Simulation summary

HSE06 on r²SCAN geometries predicts that In2O3 (Ia-3) at a substitutional Tl doping level of 1.9×10²¹/cm³ (6.25% of In positions) (uncharged dopants in a regular array, each next to 6 oxygen atoms, r2SCAN lattice as before doping, point symmetry 2 at the dopant, SOC ignored) (remark: not checked against measurements; another form is close in energy, and other methods may prefer it) has a mean energy of the Tl s level in the conduction band (above the valence band edge) of 5.40 eV, a bottom of the Tl s level in the conduction band (above the valence band edge) of 5.39 eV, a top of the Tl s level in the conduction band (above the valence band edge) of 5.41 eV, a filling of the Tl s level in the conduction band of 0.0 % and a share on Tl of the Tl s level in the conduction band of 35 %.